baddeleyite-type NbNO (001), film thickness 7.6 Å; PBEsol; electron affinity χ 5.25 eV
cubic BN (boron nitride) (space group F-43m), (110)-oriented surface, film thickness 3.8 Å; HSE06@PBE; computed Eg 1.93 eV; vs observed: bulk BN (cubic (zincblende), F-43m): band gap = 6.0 eV (indirect)
trigonal Cd2AsI (space group P3m1), atomically thin sheet, 1L; PET-OMAD-S+D3(BJ) (machine-learned potential); energy of cleavage 0.39 J m-2
tetragonal Ba5Ge3 (space group P4/ncc); SCAN (remark: doubtful: the average over energy may be far from the value at the Fermi level itself, and can even change the other way); density of states within about 0.4 eV of the Fermi energy 0.487 states/eV per atom
NaTl-type LiGa; r²SCAN; density of states within about 0.4 eV of the Fermi energy 0.169 states/eV per atom
CSi3 (space group P3m1); GFN1-xTB (tight binding); density of states within about 0.4 eV of the Fermi energy 0.112 states/eV per atom
monoclinic PbGe5 (110) (space group C2/m), film thickness 8.0 Å; r2SCAN+D3(BJ) (remark: doubtful: it includes the strain energy of another functional's geometry); γ_surf 0.91 J m-2
monoclinic W3Ge2Si4 (110) (space group C2/m), film thickness 7.6 Å; LDA; mean nearest-neighbour distance 2.522 Å; separation of the film's two opposite outermost atomic planes 6.572 Å; minimum distance between any two atoms 2.476 Å
HfTiSi2 (space group P21/m), neutral Hf interstitial, 32-atom cell; PBE; max. displacement of host atoms 2.979 Å
HfMoAs4 (space group Cm), (010) surface, 10.1 Å film; RPBE (remark: doubtful: it includes the strain energy of another functional's geometry); γ_surf 1.28 J m-2
rhombohedral Cr3Mo3Si2 (space group R32); PBEsol; computed Eg 0.00 eV
tetragonal zirconium(IV) oxide, neutral interstitial Zr, 24-atom host supercell, Zr-rich regime; PBE; E_f 3.07 eV
orthorhombic TiTaAl6 (space group Cmmm), Sn atom occupying an Al lattice site (site 3 of 3), in-plane biaxial strain of +1.5%, (001)-oriented ({110} in the tetragonal setting), 1 of 24 sites doped; PBE; density of states within about 0.4 eV of the Fermi energy 0.298 states/eV per atom
TiSe2, sheet; PBE; VBM depth below vacuum 6.16 eV
zinc-blende CuCl (space group F-43m), (110) surface, 9.4 Å film; r2SCAN+D3(BJ); VBM depth below vacuum 5.35 eV
lautite (CuAsS) (space group Pnma), (001)-oriented surface, film thickness 8.2 Å; PBE; density of states within about 0.2 eV of the Fermi energy 0.541 states/eV per atom